Simulation summary

| compound | functional | remark | thermochemical threshold energy at 0 K [eV] |
|---|---|---|---|
| gas-phase dissociative ionization e⁻ + ZnMePh → ZnPh⁺ + CH3 + 2 e⁻ | PBE0-D3(BJ)//ωB97X-D3(BJ) | not checked against measurements | 10.15 |